Computed values

According to MACE-MPA-0 (machine-learned potential), FeAg in P4/mmm (remark: doubtful: the cell and its end members may not have kept one structure) has an energy of mixing from Ag and Fe in the Fm-3m structure of 364.5 meV/atom.
According to GGA-PBE, cubic FeAg3 in #221 (remark: not the ground state; doubtful) has an energy of mixing from Ag and Fe in the Fm-3m structure of 320.8 meV/atom.
According to r2SCAN meta-GGA, cubic Fe3Ag in #221 (remark: doubtful: it includes the strain energy of another functional's geometry) has an energy of mixing from Ag and Fe in the Fm-3m structure of -228.2 meV/atom.